DFT-LDA predicts that cubic VKCs2Br6 in Fm-3m (nonmagnetic calculation) (remark: doubtful: the average over energy may be far from the value at the Fermi level itself, and can even change the other way) has a DOS within ~0.4 eV of E_F of 0.824 states/eV per atom. DFT (PBEsol) predicts that trigonal NiFe2 in P-3m1 (-3% (11-20) biaxial strain, out-of-plane dimension fixed) has a DOS within ~0.2 eV of E_F of 1.383 states/eV per atom, a ⟨v_F⟩ of 2.615 10⁵ m/s, a largest single-site spin moment (m_max) of 2.097 μB and an average in-plane stress (σ_xx + σ_yy)/2 (tensile > 0) of -13.93 GPa. SevenNet-l3i5 (machine-learned potential) gives rhombohedral CuYO3 in R-3c a wavenumber of the lowest-lying optical phonon at the Brillouin zone centre (negative if imaginary) of -83.61 cm⁻¹. r2SCAN meta-GGA gives cubic CoCa3O6 in Fm-3m a volume of 12.4 Å³/atom. DFT (PBEsol) predicts that WC-type TaC in P-6m2 has a DOS within ~0.2 eV of E_F of 0.813 states/eV per atom, a ⟨v_F⟩ of 3.738 10⁵ m/s, a Voigt–Reuss–Hill shear modulus of 147.0 GPa, a Hill Young's modulus E_H of 380.9 GPa, an elastic constant C11 of 536.7 GPa and an elastic constant C12 of 182.8 GPa. Experimentally, TaC (Fm-3m) has a shear modulus of 221 GPa and a Young's modulus of 540 GPa. r2SCAN+rVV10 gives monoclinic C8H18N4O6 in P21/c (under 2 GPa) (remark: doubtful: the result may have an error that comes from the set-up or the analysis) an electron effective mass of 5.46 m₀. LDA (VWN) gives lacunar spinel GaTi4S8 a calculated bandgap energy of 0.00 eV. r2SCAN meta-GGA gives orthorhombic Ni3Cu3V2 in Pmmm (remark: doubtful) a DOS within ~0.2 eV of E_F of 0.825 states/eV per atom.